Simulation summary

1. monoclinic ordered Sr$_{0.5}$Ca$_{0.5}$I$_2$ (P2/m), (100) in-plane biaxial strain of +2%: SevenNet-0+D3(BJ) (machine-learned potential) (remark: without LO-TO splitting) highest Γ-point phonon frequency 167 cm^-1
2. ZrNi5 (Cmmm): EAM (force field) (remark: without LO-TO splitting) highest Γ-point phonon frequency 315 cm^-1
3. orthorhombic ordered Sn$_{0.125}$Si$_{0.875}$ (Pmm2): DFT (PBEsol) (remark: without LO-TO splitting) highest Γ-point phonon frequency 496 cm^-1
4. tetragonal LaAg$_2$Al$_2$ (I4/mmm), +3% axial strain along [110] at fixed cross-section: MACE-MPA-0 (machine-learned potential) (remark: without LO-TO splitting) highest Γ-point phonon frequency 282 cm^-1
5. rhombohedral ordered Cd$_{0.2}$Hg$_{0.2}$Zn$_{0.6}$Se (R3m): DFT (r2SCAN) (remark: without LO-TO splitting) highest Γ-point phonon frequency 234 cm^-1
6. tetragonal Sr$_2$BiBr$_2$ (I4/mmm): GAM (remark: without LO-TO splitting) highest Γ-point phonon frequency 156 cm^-1
7. Ga2At3 (I41/amd), +1.5% biaxial strain in the (110) plane: DFT-LDA (remark: without LO-TO splitting) highest Γ-point phonon frequency 128 cm^-1
8. trigonal ordered HgS$_{0.875}$Se$_{0.125}$ (P3m1): DFT (PBEsol) (remark: without LO-TO splitting) highest Γ-point phonon frequency 282 cm^-1
9. rhombohedral ordered HgS$_{0.2}$Se$_{0.2}$Te$_{0.6}$ (R3m), +1% [0001] uniaxial strain: SOGGA (remark: without LO-TO splitting) highest Γ-point phonon frequency 244 cm^-1
10. hexagonal TiSi (P6$_3$/mmc): hybrid DFT (HSE06) (remark: without LO-TO splitting) highest Γ-point phonon frequency 438 cm^-1
11. rhombohedral FrKBr$_2$ (R-3m): DFT (r2SCAN) (remark: without LO-TO splitting) highest Γ-point phonon frequency 115 cm^-1
12. hexagonal LaNiAs (P6$_3$/mmc): SevenNet-0 (machine-learned potential) (remark: without LO-TO splitting) highest Γ-point phonon frequency 217 cm^-1
13. rhombohedral ordered Cd$_{0.6}$Zn$_{0.4}$Te (R3m), +1.5% [11-20] uniaxial strain: hybrid DFT (HSE06) (remark: without LO-TO splitting) highest Γ-point phonon frequency 185 cm^-1
14. monoclinic C$_4$O$_6$ (P2$_1$/c), at p = 8 GPa: HSE06+D3(BJ) (remark: without LO-TO splitting) highest Γ-point phonon frequency 1966 cm^-1
15. tetragonal TaWMo$_3$ (I4mm): DFT (PBEsol) (remark: without LO-TO splitting) highest Γ-point phonon frequency 271 cm^-1
16. cubic Rb$_2$ZrF$_6$ (Fm-3m): DFT (PBEsol) (remark: without LO-TO splitting) highest Γ-point phonon frequency 577 cm^-1
17. Sn5GeSi3C (Cm), at 1 GPa: DFT (PBEsol) (remark: without LO-TO splitting) highest Γ-point phonon frequency 550 cm^-1
18. tetragonal ordered Cd$_{0.2}$Hg$_{0.4}$Zn$_{0.4}$Se (I-4m2), (001) in-plane biaxial strain of +1%: PET-OMat-S (machine-learned potential) (remark: without LO-TO splitting) highest Γ-point phonon frequency 199 cm^-1
19. orthorhombic PbGe$_3$Si (Imm2), -3% [010] uniaxial strain: DFT (r2SCAN) (remark: without LO-TO splitting) highest Γ-point phonon frequency 420 cm^-1
20. Pt3Au2 (P-3m1): SevenNet-l3i5 (machine-learned potential) (remark: without LO-TO splitting) highest Γ-point phonon frequency 131 cm^-1
21. orthorhombic ordered In$_{0.8}$Al$_{0.2}$Sb (Imm2): DFT (PBEsol) (remark: without LO-TO splitting) highest Γ-point phonon frequency 298 cm^-1
22. ZrSnSSe3 (P3m1): HSE06+D3 (remark: without LO-TO splitting) highest Γ-point phonon frequency 318 cm^-1
23. trigonal SbGa$_3$P$_2$As$_2$ (P3m1), at p = 4 GPa: DFT (r2SCAN) (remark: without LO-TO splitting) highest Γ-point phonon frequency 379 cm^-1
24. LiRhF4 (Cmmm), +1.2% uniaxial strain along [010]: DFT (r2SCAN) (remark: without LO-TO splitting) highest Γ-point phonon frequency 572 cm^-1
25. SrMgAsO₄F (C2/c, #15), lattice fixed to that of CaMgAsO₄F: DFT (PBEsol) (remark: without LO-TO splitting) highest Γ-point phonon frequency 857 cm^-1
26. tetragonal PbCoCu$_2$O$_4$ (P4/mmm): DFT (PBEsol) (remark: without LO-TO splitting) highest Γ-point phonon frequency 563 cm^-1
27. MoReS3Te (P3m1): HSE06+D3(BJ) (remark: without LO-TO splitting) highest Γ-point phonon frequency 491 cm^-1
28. ZnIn2GeO6 (P-3m1): MACE-MPA-0+D3(BJ) (machine-learned potential) (remark: without LO-TO splitting) highest Γ-point phonon frequency 593 cm^-1
29. tetragonal BaZnAsH (P4/nmm): hybrid DFT (HSE06) (remark: without LO-TO splitting) highest Γ-point phonon frequency 844 cm^-1
30. trigonal Sr$_3$SSe$_2$ (P-3m1): DFT (PBEsol) (remark: without LO-TO splitting) highest Γ-point phonon frequency 231 cm^-1
31. M'-type YTaO$_4$, -1.5% (010) biaxial strain, out-of-plane dimension fixed: DFT (r2SCAN) (remark: without LO-TO splitting) highest Γ-point phonon frequency 835 cm^-1 [experimental value: unstrained YTaO4 (M' (modified monoclinic), P2/c): highest zone-centre phonon 818 cm⁻¹ (powder, Raman-active modes only, Raman spectroscopy)]
32. Hf2NbN3 (Immm): DFT (PBEsol) (remark: without LO-TO splitting) highest Γ-point phonon frequency 559 cm^-1